1. Li7TaO6 (space group R3): DFT-r2SCAN density ρ 4.21 g/cc, decomposition energy (negative if stable) 36 meV atom⁻¹, cohesive energy 4.94 eV per atom
2. Ti2InN (space group R-3m): DFT-r2SCAN density ρ 6.47 g/cc, decomposition energy (negative if stable) 31 meV atom⁻¹, cohesive energy 5.32 eV per atom, DOS at the Fermi level 0.54 per eV per atom; vs observed: Ti2InN (P63/mmc): density 6.54 g/cm³ (theoretical density from lattice parameters)